r2SCAN+rVV10 on rev-vdW-DF2 geometries predicts that an ordered monolayer of the carboxylic acid C12H24O2 (R-COOH → RCOO* + ½ H2, R = undecyl) on pristine (111) facet of Ag (4.63 molecules per nm², 1 per cell) (remark: not checked against measurements) has a reaction energy per molecule (from the uncoated surface and the gas, negative if favourable) of -1.29 eV and a work function of the uncoated surface of 4.53 eV.
r2SCAN+rVV10 on rev-vdW-DF2 geometries predicts that an ordered monolayer of the alkyne C12H5F17 (R-C≡CH → RCC* + ½ H2, R = 1H,1H,2H,2H-perfluorodecyl) on bare Ir(111) (2.24 molecules per nm², 1 per cell) (remark: not checked against measurements; a thicker slab probably binds a little more strongly) has a reaction energy per molecule (from the uncoated surface and the gas, negative if favourable) of -2.83 eV.
r2SCAN+rVV10 on rev-vdW-DF2 geometries predicts that an ordered monolayer of the phosphonic acid C6H7O3P (R-PO(OH)2 → RPO3* + H2, R = phenyl) on pristine (111) facet of Rh (4.6 molecules per nm², 2 per cell) (remark: not checked against measurements) has a reaction energy per molecule (from the uncoated surface and the gas, negative if favourable) of -1.39 eV and a work function of the uncoated surface of 5.25 eV.
optB88-vdW on rev-vdW-DF2 geometries predicts that an ordered monolayer of the amine C6H7N (R-NH2 → RNH2*, R = phenyl) on bare Cu(110) (3.19 molecules per nm², 2 per cell) (remark: not checked against measurements; a thicker slab binds a little more weakly) has a reaction energy per molecule (from the uncoated surface and the gas, negative if favourable) of -1.20 eV.
optB88-vdW on rev-vdW-DF2 geometries gives an ordered monolayer of the amine C6H7N (R-NH2 → RNH2*, R = phenyl) on clean ZrN(100) surface (3.82 molecules per nm², 2 per cell) (remark: not checked against measurements) a reaction energy per molecule (from the uncoated surface and the gas, negative if favourable) of -1.40 eV.
optB88-vdW on rev-vdW-DF2 geometries gives an ordered monolayer of the phosphonic acid C6H2F5O3P (R-PO(OH)2 → RPO3H* + ½ H2, R = pentafluorophenyl) on pristine (111) facet of Al (2.9 molecules per nm², 1 per cell) (remark: not checked against measurements; a thicker slab binds a little more weakly) a reaction energy per molecule (from the uncoated surface and the gas, negative if favourable) of -3.04 eV.
optB88-vdW on rev-vdW-DF2 geometries predicts that an ordered monolayer of the alkene C20H40 (C-H* + R-CH=CH2 → C-CH2CH2R*, R = octadecyl) on H-terminated diamond(111), with one H on each top C atom (4.56 molecules per nm², 1 per cell) (remark: not checked against measurements) has a reaction energy per molecule (from the uncoated surface and the gas, negative if favourable) of -2.47 eV.
rev-vdW-DF2 predicts that an ordered monolayer of the carboxylic acid C13H26O2 (R-COOH → RCOO* + H*, R = dodecyl, H* on a surface anion) on bare rutile GeO2(110) (3.74 molecules per nm², 2 per cell) (remark: not checked against measurements; sensitive to the slab's thickness) has a reaction energy per molecule (from the uncoated surface and the gas, negative if favourable) of -2.87 eV and a reaction energy per area (from the uncoated surface and the gas, negative if favourable) of -10.7 eV/nm².